Within MS2, trigonal Se in P3_121 is found to have a calculated band-gap energy of 1.54 eV. In the lab, Se (P3121) shows a band gap of 1.74 eV (hexagonal, 300 K, direct).
Within GLLB-SC, Al3 O6 Y1 in R3 is found to have a calculated band-gap energy of 8.60 eV.